With rev-vdW-DF2, we obtain for the orthorhombic SnSi2CGe2 (100) surface [Imm2] (3.8 Å slab) an electron affinity of 4.22 eV. With r²SCAN+rVV10, we obtain for the trigonal C2Si (11-20) surface [P3m1] (5.9 Å slab) an electron affinity of 4.67 eV. With PBE+D3(BJ), we obtain for the rhombohedral BaHgO2 (11-20) surface [R-3m] (8.4 Å slab) an electron affinity of 2.06 eV. Calculations on the wurtzite HgS (11-20) surface (10.4 Å slab) with rSCAN (remark: doubtful: the cells may differ in a second way, such as a distortion that only some of them made, so their differences needn't come from the stated change) yield an electron affinity of 4.26 eV. With RPBE, we obtain for the (010) surface of CuGaSeTe [Cc] (8.3 Å film) an electron affinity of 3.58 eV. With r²SCAN+rVV10, we obtain for a (001)-oriented film of FeSi (about 9 Å thick, with palladium in place of the outermost iron) (remark: doubtful) an electron affinity of 4.55 eV. Calculations on the (001) surface of ZrTiO4 [P2/c] (10.3 Å film) with HSEsol yield an electron affinity of 3.44 eV. With revTPSS, we obtain for the monoclinic HfZrO4 (001) surface [P2_1/c] (5.4 Å slab) an electron affinity of 2.89 eV. Calculations on the wurtzite MgO (10-10) surface (8.6 Å slab) with PBE yield an electron affinity of 2.56 eV. In the lab, MgO (Fm-3m) shows an electron affinity of 1 eV. With r2SCAN, we obtain for a (001) film of GeO2 (about 9 Å thick, with Se for the outermost O) an electron affinity of 5.07 eV. Calculations on a freestanding sheet of monoclinic Ge2BiSb3Te8 [Pm] (number of layers: 1) with vdW-DF-cx (remark: doubtful) yield an electron affinity of 4.20 eV. Calculations on a neutral Se vacancy (next to 2 Bi and 1 Sb) in a sheet of BiSbSe2Te (20-atom cell) with HSE06@PBE yield an electron affinity of 4.39 eV. Calculations on the trigonal CdHgSe2 (11-20) surface [P3m1] (8.7 Å slab) with revPBE+D3(BJ) yield an electron affinity of 4.28 eV. With HSE06+D3(BJ), we obtain for a freestanding sheet of rhombohedral Sb2Te3 [R-3m] (2-layer slab) an electron affinity of 4.23 eV. Calculations on a neutral tellurium monovacancy (VTe) (next to 3 Ge and 3 Sb) in a sheet of GeSb2SeTe3 (28-atom simulation cell) with PBE (remark: doubtful) yield an electron affinity of 5.36 eV. With PBE, we obtain for the orthorhombic NaBiS2 (100) surface [Fdd2] (4.1 Å slab) an electron affinity of 2.79 eV. Calculations on a freestanding sheet of β-H2CdO2 (3-layer slab) with rev-vdW-DF2 yield an electron affinity of 2.70 eV. Calculations on a freestanding sheet of rhombohedral Sb2SSeTe [R3m] (3-layer slab) with r²SCAN+rVV10 (remark: doubtful) yield an electron affinity of 5.37 eV. With PBE, we obtain for the (10-10) surface of Li3N [P6/mmm] (12.5 Å film) an electron affinity of 1.85 eV. Calculations on the monoclinic Si2GeN4 (010) surface [P2_1/m] (6.0 Å slab) with PBE yield an electron affinity of 4.62 eV. Calculations on the trigonal Cd6Te5Se (10-10) surface [P31m] (13.9 Å slab) with SCAN yield an electron affinity of 4.15 eV. With PBEsol+D3(BJ), we obtain for a freestanding sheet of monoclinic Sb2S3 [C2/m] (3-layer slab) an electron affinity of 4.99 eV. Calculations on the tetragonal ZnGa2S4 (101) surface [I-42m] (4.7 Å slab) with PBEsol yield an electron affinity of 4.26 eV. With PBE+D3(BJ), we obtain for the (11-20) surface of AuInTe2 [P3m1] (9.1 Å film) an electron affinity of 4.16 eV.